* orthorhombic Pd3S(001) contact to monoclinic La2SiO5(010): r²SCAN+rVV10 with HSE06 band edges (remark: this method failed a lab check: a barrier's change between two metals on one substrate) electron barrier 3.09 eV, hole barrier 3.15 eV
* germanium substituting for gallium at the Pt(001)/GaN(0001) interface, 2D concentration of 1.42×10¹⁴ atoms per cm²: DFT-HSE06 (remark: the cell has a built-in field; a lone dopant may differ; an idealized interface; the same calculation in r2SCAN failed its lab check on Si and Ge) electron barrier 1.85 eV, hole barrier 1.35 eV
* Ag(111) coating on Al-ended LiAlO2(101): r²SCAN+rVV10 with HSE06 band edges electron barrier 3.29 eV
* In(101) on BP(110) (zinc blende structure): r²SCAN+rVV10 with HSE06 band edges electron barrier 1.45 eV